DFT results

Compound; Symmetry; Case; Functional; Result
Al2Zn9Ca; I41/amd; -; r2SCAN; magnetic moment 0.00 μ_B/atom
Al4Be16Rh3Os; P3m1; -; r2SCAN; "phonon-limited resistivity at room temperature along the most conductive direction (r2SCAN) 17.24 μΩ·cm; ρ_max/ρ_min over crystal directions in r2SCAN 2.25; phonon-limited resistivity at 77 K from the Ziman formula (r2SCAN) 1.10 μΩ·cm; temperature coefficient of the phonon-limited resistivity at room temperature 0.538 % per K; τ_Drude (300 K, r2SCAN) 36.3 fs; Drude plasma frequency calculated with r2SCAN 2.52 eV"
BeCuF4; P21/c; -; r²SCAN+U+rVV10; "shear modulus 27 GPa; elastic modulus (E) 68 GPa"
ReWB4; Pmma; wavelength: 633, thickness: 10; r2SCAN; "yellowness (b*) 2; CIE 1976 a,b chroma 2; flat-surface solar absorptance 50 %; light transmittance τv of a layer of thickness 10 nm under daylight illumination 27 %; spectral width of the hyperbolic region 0.00 eV; reflectivity difference ΔR between polarisations at λ = 633 nm 20 points"
Ta2Tl2SiBAsO12; P212121; -; r2SCAN; E_form -2.38 eV atom⁻¹
CaLaO3F; Cm; -; HSE06; calculated band gap 5.22 eV
Au2PdZn4O8; Pmmm; temperature: 300; Boltzmann equation in PET-MAD, on a structure that the potential relaxed and DFT didn't; "mean lattice thermal conductivity κL at room temperature (BTE, machine learning potential) 9.95 W m⁻¹ K⁻¹; MLIP-BTE lattice thermal conductivity κL in the best-conducting direction at room temperature 18.15 W m⁻¹ K⁻¹; lowest directional lattice thermal conductivity at room temperature from the Boltzmann transport equation with a machine-learning interatomic potential 5.19 W m⁻¹ K⁻¹; κL,max/κL,min at room temperature (MLIP, BTE) 3.50; average isotopically pure lattice thermal conductivity at room temperature (BTE, machine-learning potential) 10.19 W m⁻¹ K⁻¹; MLIP-BTE average phonon linewidth normalized by frequency at room temperature 1.74 %"
Ga3ZnCu3; P4mm; -; r2SCAN; "calculated density 7.95 g/cc; crystal binding energy relative to isolated atoms 3.16 eV atom⁻¹; total density of states (TDOS) at EF 0.231 per eV per atom"